Computed values

According to r2SCAN with hybrid band edges, a-Al<sub>0.9</sub>La<sub>0.1</sub>O<sub>1.5</sub> in contact with GaN (remark: a learned potential made the glass) has a hole barrier of 1.343 eV.
At the a dielectric-dependent hybrid + SOC level, the Sr<sub>0.5</sub>Ca<sub>0.5</sub>Zr<sub>0.25</sub>Ti<sub>0.75</sub>O<sub>3</sub>/KTa<sub>0.5</sub>Sb<sub>0.5</sub>O<sub>3</sub> interface, (001) orientation, at the in-plane lattice constant of Sr<sub>0.5</sub>Ca<sub>0.5</sub>Zr<sub>0.25</sub>Ti<sub>0.75</sub>O<sub>3</sub> shows a hole barrier from the first layer into the second of 0.675 eV, a computed first layer's gap of 3.859 eV and a computed second layer's gap of 5.453 eV.
At the r2SCAN+rVV10 with HSE06 band edges level, CuAl(11-2) on top of AgInS<sub>2</sub>(101) (remark: this method failed a lab check: a barrier's change between two metals on one substrate) shows an electron barrier of 0.12 eV and a hole barrier of 1.33 eV.
At the DFT-HSE06 level, ZnSe(100)/GaAs(100), lattice match 2 (remark: this method missed its lab check) shows a conduction offset (film less substrate) of 0.43 eV. In the lab, the interface of ZnSe with GaAs shows a conduction band offset of 0.26 eV (in size, (001) face, ZnSe on GaAs(001), Zn-rich interface, photoemission).
According to r2SCAN+rVV10 with HSE06 band edges, the Co(0001)/Y<sub>2</sub>SiO<sub>5</sub>(001) interface has an electron barrier of 2.90 eV.
At the HSE06 + SOC level, AlAs0.875P0.125/Zn0.875Cd0.125Se on GaAs(110) shows a hole barrier from the first layer into the second of 0.390 eV, a computed first layer's gap of 1.987 eV and a computed second layer's gap of 2.143 eV.
At the r2SCAN with HSE06 band edges level, In<sub>2</sub>AsP(110) with a TaV<sub>2</sub> overlayer (remark: this method failed its lab check) shows an electron barrier of -0.07 eV and a hole barrier of 0.82 eV.
According to r2SCAN+rVV10 with HSE06 band edges, P41212 SiO2(001) on P2/c GdTaO4(11-1) (remark: 4f levels left out) has a valence offset (film less substrate) of -0.39 eV and a conduction offset (film less substrate) of 1.57 eV.
At the r2SCAN+rVV10 level, YGa<sub>2</sub>(0001) on Zr<sub>2</sub>InN(0001) shows a work of separation of 3.34 J/m², a shortest distance across of 2.72 Å and a contact potential of -0.57 eV.
At the DFT-HSE06 level, AlSb(110)/ZnTe(110) shows a valence offset (film less substrate) of 0.54 eV.
At the r2SCAN with HSE06 band edges level, ScPt on AlGaN2(0001) (remark: this method failed its lab check) shows an electron barrier of 2.23 eV and a hole barrier of 1.95 eV.
According to r2SCAN+rVV10, YbHg(110) on Sb<sub>2</sub>Te<sub>2</sub>Se(0001) has a shortest distance across of 2.97 Å and an interface dipole of -0.59 eV.